Calculated properties

Within TM, Y3PdAg2 [C2/m, #12] is found to have a N(E) within ~0.4 eV of EF of 0.735 states/eV per atom.